First-principles data

- orthorhombic ZrVCo in Imma, orthorhombic: PET-OMat-S (machine-learned potential) G_H 49.56 GPa, isotropic Young's modulus in the Voigt–Reuss–Hill (VRH) scheme 134.5 GPa, highest Γ-point phonon frequency of the simulation cell 300.4 cm^-1, ν_VRH 0.357, longitudinal wave velocity of the polycrystalline aggregate 5.499 km s⁻¹, v_t (polycrystal) 2.593 km s⁻¹
- AsOF in Cc, Ge substituting for As, 1 in 12: r2SCAN+rVV10 (remark: doubtful: differences from other cells or methods may come from unequal k-meshes, smearings or other settings) maximum atom-resolved spin moment 0.170 Bohr magnetons
- tetragonal Co2Pt2NiAl in P4mm, tetragonal, (110) surface plane, 7.6-Å-thick slab: HSE03 density of states within about 0.2 eV of the Fermi energy 0.374 states/eV per atom, maximum atom-resolved spin moment 2.491 Bohr magnetons
- trigonal Cd2Zn4S3Te3 in P3m1, trigonal, Hg incorporated on the Cd sublattice (next to 3 S and 1 Te), 1 of 8 replaced: GGA-PBEsol substitution energy E_sub 0.79 eV